According to DFT (r2SCAN), orthorhombic Ru₆TaHf₅ [Immm, orthorhombic] has a V/N of 17 Å3/atom.
At the DFT (r2SCAN) level, monoclinic ZrCuS₃ [P2₁/m, monoclinic] shows a V/N of 18 Å3/atom.
At the DFT (r2SCAN) level, orthorhombic Ga₅In [Cmmm, orthorhombic] shows an imaginary part of the dielectric constant due to interband transitions at 0.5 eV of 103, an imaginary part of the dielectric constant due to interband transitions at 0.75 eV of 67, an imaginary part of the dielectric constant due to interband transitions at 1 eV of 56, an imaginary part of the dielectric constant due to interband transitions at 1.25 eV of 54, an imaginary part of the dielectric constant due to interband transitions at 1.5 eV of 40 and an imaginary part of the dielectric constant due to interband transitions at 2 eV of 19.
According to r2SCAN+rVV10, Ba2AgSb [Amm2] has a V/N of 37 Å3/atom.
According to DFT (r2SCAN), monoclinic GaCaLiP₂ [C2/m, monoclinic] has a V/N of 20 Å3/atom.
According to r2SCAN+U, Ni3Sb(PO4)4 [Pm] has a mean atoms-in-molecules (AIM) charge on Ni of 1.48 e, a mean atoms-in-molecules (AIM) charge on Sb of 3.15 e, a mean atoms-in-molecules (AIM) charge on P of 3.85 e and a mean atoms-in-molecules (AIM) charge on O of -1.44 e.
According to DFT (r2SCAN), rhombohedral MoV₈Hf₃ [R3m, rhombohedral] has a mean atoms-in-molecules (AIM) charge on Hf of 1.01 e, a mean atoms-in-molecules (AIM) charge on V of -0.29 e and a mean atoms-in-molecules (AIM) charge on Mo of -0.71 e.
At the r2SCAN+U level, monoclinic Co₂Na₅O₅ [C2/c, monoclinic] shows a magnetic moment per atom of 0.0 μB per atom.